{"formula": "RbAgHgSe2", "sg": "C2/m", "case": "Ni_Ag center, 1 out of 6", "xc": "r²SCAN", "remark": "doubtful: the moment doesn't fit the electron count, so bands are partly filled on this k-mesh", "net spin moment of the cell [μB]": 1.111, "largest spin moment on one atom [μB]": 1.000}
{"formula": "Cd3Zn2S2Te3", "sg": "Cm", "case": "neutral H_i center, 30-atom supercell", "xc": "Hartree-Fock", "remark": "doubtful: the run may have ended in a false, metastable or unconverged electronic or spin state", "net spin moment of the cell [μB]": 0.500, "largest spin moment on one atom [μB]": 0.142}
{"formula": "Fe5Si3", "sg": "P63/mcm", "case": "In substituting for Fe (15-fold site), 1 in 20", "xc": "HSEsol", "remark": "doubtful", "net spin moment of the cell [μB]": 39.48}
{"formula": "Sr2CeO4", "sg": "Pbam", "case": "Na substituting for Sr, 1 in 8", "xc": "PBEsol", "net spin moment of the cell [μB]": 0.995, "largest spin moment on one atom [μB]": 0.091}